Simulation summary

When an O atom (neighbours Ga at 1.81 Å (which has 4 O), In at 2.14 Å (5 O), In at 2.60 Å (6 O); 2.55 Å from the defect) at interstitial H (charge -1; as H on metal; nearest metals Ga at 1.6 Å, In at 2.1 Å, In at 2.7 Å, Zn at 3.3 Å and In at 3.4 Å) in amorphous InGaZnO4 is calculated with LAK on r2SCAN geometries (remark: such values missed their lab check; a learned potential made the glass; usually not the lowest form at this charge), the ¹⁷O quadrupolar coupling constant C_Q is 4.13 MHz and the quadrupolar asymmetry parameter ηQ is 0.80.